Computed values

Q: What does r2SCAN+U give for monoclinic Fe4OF7 (Cc)?
A: The volume is 11.9 Å³/atom.

Task: estimate the DFT-r2SCAN result for monoclinic Sr8Mn3N8 (C2/m).
Answer: volume 19.2 Å³/atom